Simulation summary

compound, space group, functional, result
BaYAgSSe2, Cmcm, DFT (PBEsol), energy of formation -1.65 eV per atom
Al4PAs3, P3m1, PET-OMat-S (machine-learned potential), bulk modulus 68 GPa
WNbC, P-3m1, optB86b-vdW, density of states within about 0.2 eV of the Fermi level 0.395 states/eV per atom
MgCdTe2, Cm, revPBE0, volume 35.2 Å³ per atom